* Al6Zr24N13 [Amm2], no spin: r²SCAN formation energy -1.3 eV atom⁻¹
* C4O8N8Cl4 [P21/c]: r2SCAN+rVV10 formation energy 0.1 eV atom⁻¹